Calculated properties

[rev-vdW-DF2] α-cristobalite SiO2(101) with 4.9 single silanols per nm², band of the skeletal bend at CH bonded to two C and Ru (mixed with the antisymmetric Ru-C stretch of CH bonded to two C and Ru; the higher in wavenumber of 2 such; one mode per cell) at the reacting site after the step Ru(chd)(CO)3 → Ru(chd)(CO)2* + CO (chd = 1,3-cyclohexadiene), 1.6 nm² cell (remark: such values missed their lab check in r2SCAN+rVV10; the product may have lower forms): harm. freq. = 612 1/cm